r2SCAN predicts that a neutral In vacancy (site 1 of 3) in a sheet of In7GaSe8 (32-atom cell, from the pure elements) has an E_f of 3.35 eV.
PBEsol predicts that Al2O9Sr3Ti (No. 164) has a mean atomic volume of 11.2 A^3/atom.
r2SCAN gives the (11-20) surface of WMoGe2 (P-6m2) (7.9 Å film) a mean distance to the closest neighbouring atom of 2.516 Å, a separation of the film's two opposite outermost atomic planes of 7.334 Å and a closest atom–atom distance of 2.381 Å.
HSE06 gives a Ni_W⁰ center in MoNiRuW (No. 47) (32-atom simulation cell, with respect to the elemental phases) (remark: doubtful: it includes the strain energy of another functional's geometry) an E_f of 0.85 eV.
r2SCAN predicts that BiPd8Sb3Sr4 (No. 42) has a mean density of states in a window of roughly ±0.4 eV centred on EF of 0.416 states/eV per atom and an alloy formation enthalpy from the Pmmn parent compounds SrPd2Bi and SrPd2Sb of 0.347 meV per atom.
HSEsol gives the (11-20) facet of Cs2F6Pb (No. 164) (thickness t = 12.8 Å) a theoretical direct band gap of 5.555 eV.
HSE06 predicts that the (110) surface of ZnAl3 (P4/mmm) (4.0 Å film) (remark: doubtful) has a mean density of states in a window of roughly ±0.2 eV centred on EF of 0.333 states/eV per atom.
r2SCAN+rVV10+SOC predicts that an isolated sheet of Bi2GaSbTe6 (No. 6) (1L) has a theoretical bandgap energy of 0.24 eV.
PBEsol predicts that Ag2MgSe4Si (No. 121) has a bulk elastic modulus of 57 GPa.
HSE06 predicts that a Zn_Cu center in CoCuTi2 (No. 225) (1 out of 8) has a mean density of states in a window of roughly ±0.4 eV centred on EF of 0.637 states/eV per atom.
r2SCAN+D3(BJ) predicts that a N_i⁰ center in MgPd9Ta2 (No. 123) (24-atom supercell) has a mean density of states in a window of roughly ±0.4 eV centred on EF of 0.295 states/eV per atom.
GAM gives a Mg_Na center in Au3LiNa2 (No. 194) (1 out of 12) a substitution energy of 0.44 eV.
r2SCAN gives Ge substituting for B in Ag2B2MnO6 (R-3) (1 in 8) a M_tot per cell of 13 μB.
r2SCAN predicts that In2ZrTiF10 (Cm) (remark: doubtful: it includes the strain energy of another functional's geometry) has an E_f of -3.24 eV/atom.
r2SCAN+SOC gives an isolated sheet of SbTe2Ti2 (No. 166) (1L) (remark: doubtful: it includes the strain energy of another functional's geometry) an E_f of -0.65 eV/atom.
r2SCAN predicts that the (010) facet of BiInS2 (No. 12) (thickness t = 7.4 Å) has a conduction band minimum below the vacuum level of 4.45 eV.